{"compound": "tantalum pentoxide", "space_group": "Cm", "system": "Li at an interstitial site (Li_i)", "method": "r2SCAN with HSE06 band edges", "remark": "further charges may be stable", "unpaired electrons (charge +1)": 0.00, "unpaired electrons (charge 0)": 1}
{"compound": "barium zirconium oxide Ba4Zr3O10", "space_group": "I4/mmm", "system": "Ba self-interstitial (Ba_i)", "method": "r2SCAN with HSE06 band edges", "remark": "further charges may be stable", "unpaired electrons (charge +2)": 0.00, "unpaired electrons (charge +1)": 1}
{"compound": "copper cadmium tin sulfide", "space_group": "Pmn2_1", "system": "Cu antisite on the Sn site (Cu_Sn)", "method": "r2SCAN with HSE06 band edges", "unpaired electrons (charge 0)": 3, "unpaired electrons (charge -1)": 2}
{"compound": "BaC4Mg3O12", "space_group": "R32", "system": "F substitutional on O (F_O), at (0.87, 0, 0.5) on a 9e lattice site", "method": "r2SCAN with HSE06 band edges", "unpaired electrons (charge +1)": 0.00, "unpaired electrons (charge 0)": 1, "unpaired electrons (charge -1)": 0.00}
{"compound": "La3Cu3Bi4 intermetallic", "space_group": "I-43d", "system": "Bi vacancy (V_Bi)", "method": "r2SCAN+rVV10 with HSE06 band edges", "unpaired electrons (charge 0)": 1, "unpaired electrons (charge -1)": 0.00}
{"compound": "ScF3", "space_group": "Pm-3m", "system": "F vacancy", "method": "r2SCAN with HSE06 band edges", "unpaired electrons (charge +1)": 0.00, "unpaired electrons (charge 0)": 1, "unpaired electrons (charge -1)": 0.00}
{"compound": "CuPt-ordered In2AsP", "space_group": "R3m", "system": "interstitial P", "method": "r2SCAN+rVV10 with HSE06 band edges", "unpaired electrons (charge +2)": 1, "unpaired electrons (charge +1)": 0.00, "unpaired electrons (charge 0)": 1}
{"compound": "Cd4BeS5", "space_group": "I-4", "system": "S on Cd's site", "method": "r2SCAN with HSE06 band edges", "remark": "further charges may be stable", "unpaired electrons (charge +2)": 0.00, "unpaired electrons (charge +1)": 1, "unpaired electrons (charge 0)": 0.00, "unpaired electrons (charge -2)": 0.00}
{"compound": "KLi2AsSe4", "space_group": "I-42m", "system": "K vacancy", "method": "r2SCAN+rVV10 with HSE06 band edges", "remark": "further charges may be stable", "unpaired electrons (charge 0)": 1, "unpaired electrons (charge -1)": 0.00}
{"compound": "cadmium beryllium selenide CdBe2Se3", "space_group": "Fdd2", "system": "Li substitutional on Be (Li_Be), Wyckoff position 8a (0, 0, 0.5)", "method": "r2SCAN with HSE06 band edges", "remark": "further charges may be stable", "unpaired electrons (charge 0)": 1, "unpaired electrons (charge -1)": 0.00}
{"compound": "Ba3S2Se5Th", "space_group": "Imm2", "system": "Th vacancy (V_Th)", "method": "r2SCAN+rVV10 with HSE06 band edges", "remark": "further charges may be stable", "unpaired electrons (charge +2)": 0.00, "unpaired electrons (charge +1)": 1, "unpaired electrons (charge 0)": 0.00, "unpaired electrons (charge -1)": 1, "unpaired electrons (charge -2)": 0.00, "unpaired electrons (charge -3)": 1}
{"compound": "α-germanium telluride", "space_group": "R3m", "system": "C substitutional on Ge (C_Ge)", "method": "r2SCAN+rVV10 with HSE06 band edges", "unpaired electrons (charge 0)": 0.00, "unpaired electrons (charge -1)": 1}
{"compound": "ordered Mg0.5Cd0.5Se", "space_group": "R3m", "system": "Cd antisite on the Se site (Cd_Se), Wyckoff position 3a (0, 0, 0.88)", "method": "r2SCAN+rVV10 with HSE06 band edges", "unpaired electrons (charge +2)": 0.00, "unpaired electrons (charge +1)": 1, "unpaired electrons (charge 0)": 0.00}
{"compound": "NbO4Sb", "space_group": "Pna2_1", "system": "Ni substitutional on Nb (Ni_Nb)", "method": "r2SCAN with HSE06 band edges", "remark": "further charges may be stable", "unpaired electrons (charge -1)": 0.00, "unpaired electrons (charge -3)": 2}
{"compound": "HgCd3Cl8", "space_group": "R-3m", "system": "Li on Cd's site", "method": "r2SCAN+rVV10 with HSE06 band edges", "remark": "further charges may be stable", "unpaired electrons (charge 0)": 1, "unpaired electrons (charge -1)": 0.00}
{"compound": "alpha-magnesium nitride", "system": "P substitutional on N (P_N), Wyckoff position 8a (0, 0, 0)", "method": "r2SCAN with HSE06 band edges", "unpaired electrons (charge +2)": 2, "unpaired electrons (charge +1)": 1, "unpaired electrons (charge 0)": 0.00}
{"compound": "AgAlSiSe4", "space_group": "I-4", "system": "B on Si's site", "method": "r2SCAN+rVV10 with HSE06 band edges", "unpaired electrons (charge 0)": 1, "unpaired electrons (charge -1)": 0.00}
{"compound": "BBaFO3Zn", "space_group": "P-6", "system": "B vacancy (V_B)", "method": "r2SCAN with HSE06 band edges", "remark": "further charges may be stable", "unpaired electrons (charge +2)": 1, "unpaired electrons (charge +1)": 0.00, "unpaired electrons (charge 0)": 1, "unpaired electrons (charge -3)": 0.00}
{"compound": "chalcopyrite cadmium germanium phosphide", "system": "P antisite on the Cd site (P_Cd)", "method": "r2SCAN with HSE06 band edges", "unpaired electrons (charge +2)": 1, "unpaired electrons (charge +1)": 0.00, "unpaired electrons (charge 0)": 1, "unpaired electrons (charge -1)": 0.00}
{"compound": "AsCd2Na3O6", "space_group": "C2/m", "system": "Cd vacancy (V_Cd)", "method": "r2SCAN with HSE06 band edges", "unpaired electrons (charge +1)": 1, "unpaired electrons (charge 0)": 0.00, "unpaired electrons (charge -1)": 1, "unpaired electrons (charge -2)": 0.00}
{"compound": "clinopyroxene magnesium metagermanate", "system": "O self-interstitial (O_i)", "method": "r2SCAN with HSE06 band edges", "remark": "further charges may be stable", "unpaired electrons (charge +1)": 1, "unpaired electrons (charge 0)": 0.00, "unpaired electrons (charge -2)": 0.00}
{"compound": "CaSi2O5", "space_group": "P-1", "system": "Li on Ca's site, site 2i at 0.11 0.53 0.21", "method": "r2SCAN with HSE06 band edges", "remark": "further charges may be stable", "unpaired electrons (charge 0)": 1, "unpaired electrons (charge -1)": 0.00}
{"compound": "As2BK3", "space_group": "C2/c", "system": "B vacancy (V_B)", "method": "r2SCAN+rVV10 with HSE06 band edges", "unpaired electrons (charge +1)": 2, "unpaired electrons (charge 0)": 1, "unpaired electrons (charge -1)": 0.00}
{"compound": "yttrium magnesium indium sulfide YMgInS4", "space_group": "Imma", "system": "Cr substitutional on Mg (Cr_Mg)", "method": "r2SCAN with HSE06 band edges", "remark": "further charges may be stable", "unpaired electrons (charge +1)": 3}